| Formula | Space group | Theory | Result |
|---|---|---|---|
| GaGe₃La₂ | No. 69 | r²SCAN | electric field gradient V_zz at Ga 3.03 ×10²¹ V/m²; EFG asymmetry parameter η at the Ga site 0.33; abs(C_Q) for Ga 12.5 MHz; highest Ga NQR frequency 6.38 MHz |
| TiP2S6 | Fdd2 | r2SCAN+rVV10 | electric field gradient V_zz at Ti -1.76 ×10²¹ V/m²; EFG asymmetry parameter η at the Ti site 0.22; abs(C_Q) for Ti 10.5 MHz; highest Ti NQR frequency 2.24 MHz; electric field gradient V_zz at P -0.43 ×10²¹ V/m²; EFG asymmetry parameter η at the P site 0.58 |